According to r2SCAN+rVV10, SiH2I2 adsorbed on hydroxylated wurtzite ZnO(0001), with 5.6 bridging OH per nm² (coverage 0.92 per nm², reacted: split into SiH2 (on O) and 2 × I (on Zn), 2 I-Si bonds opened) (remark: not checked against measurements; the slab has an unscreened polarization field; other products may be lower) has a reactive chemisorption energy, gas-phase reference (negative = exothermic) of -5.50 eV.
At the r2SCAN+rVV10 level, AlN(0001) with OH on three of every four top Al atoms and H₂O on the fourth, with adsorbed SiH₂Cl₂ (coverage 1.00 per nm², reacted: split into SiH2Cl (on O) and Cl (unbound), 1 Si-Cl bond opened) (remark: not checked against measurements; the slab has an unscreened polarization field; the surface is metastable, as it has a lower form; other products may be lower) shows a reactive chemisorption energy, gas-phase reference (negative = exothermic) of -1.34 eV.
According to r2SCAN+rVV10, InMe3 adsorbed on Ge(111), with one H on each top Ge atom (coverage 0.80 per nm², reacted: split into InC2H6 (on Ge) and CH4 (with H from the surface, unbound), 1 In-C bond opened) (remark: not checked against measurements; other products may be lower) has a reactive chemisorption energy, gas-phase reference (negative = exothermic) of -1.64 eV.
According to rev-vdW-DF2//r2SCAN+rVV10, AlMe2(OiPr) adsorbed on bare GaN(10-10) (coverage 1.01 per nm², reacted: split into AlC4H10O (on Ga and N) and CH3 (on Ga), 1 Al-C bond opened) (remark: not checked against measurements; counts from the monomer, though the vapour can be largely dimers; other products may be lower) has a reactive chemisorption energy, gas-phase reference (negative = exothermic) of -3.72 eV.
At the ωB97M-V//r2SCAN+rVV10 level, SiMe3(NHSiMe3) adsorbed on bare monoclinic HfO2(001) (coverage 0.95 per nm², reacted: split into SiC3H10N (on Hf) and SiC3H9 (on O), 1 Si-N bond opened) (remark: not checked against measurements; the surface is metastable, as it has a lower form; other products may be lower) shows a reactive chemisorption energy, gas-phase reference (negative = exothermic) of -3.24 eV.
At the RPBE-D3//r2SCAN+rVV10 level, ClF3 adsorbed on β-Si3N4(0001) with 6.0 OH and 6.0 NH per nm² (coverage 0.67 per nm², reacted: split into F2Cl (unbound) and F (unbound), 1 Cl-F bond opened) (remark: not checked against measurements; the surface is metastable, as it has a lower form; other products may be lower) shows a reactive chemisorption energy, gas-phase reference (negative = exothermic) of -1.23 eV.
According to RPBE-D3//r2SCAN+rVV10, CF3 adsorbed on bare monoclinic ZrO2(-111) (coverage 0.75 per nm², reacted: split into CF (on O) and 2 × F (on Zr), 2 C-F bonds opened) (remark: not checked against measurements; other products may be lower) has a reactive chemisorption energy, gas-phase reference (negative = exothermic) of -2.51 eV.
At the HSE06-D3//r2SCAN+rVV10 level, MoCl5 adsorbed on Si(100)-(2×1), with one F on each dimer atom (coverage 0.85 per nm², reacted: split into MoCl4 (on Si) and Cl (on Si), 1 Mo-Cl bond opened) (remark: not checked against measurements; other products may be lower) shows a reactive chemisorption energy, gas-phase reference (negative = exothermic) of -0.92 eV.
At the rev-vdW-DF2 level, BCl₃ adsorbed on the clean Ni(100) surface (coverage 1.04 per nm², reacted: split into BCl (on Ni) and 2 × Cl (on Ni), 2 B-Cl bonds opened) (remark: the same calculation in r2SCAN+rVV10 missed its lab check; other products may be lower) shows a reactive chemisorption energy, gas-phase reference (negative = exothermic) of -3.73 eV.
According to r2SCAN+rVV10, CO on α-cristobalite SiO₂(101) with 4.9 NH₂/nm² (coverage 0.61 per nm², reacted: CH2NO (with NH2 from the surface, on Si)) (remark: not checked against measurements; the surface is metastable, as it has a lower form; other products may be lower) has a reactive chemisorption energy, gas-phase reference (negative = exothermic) of -0.64 eV.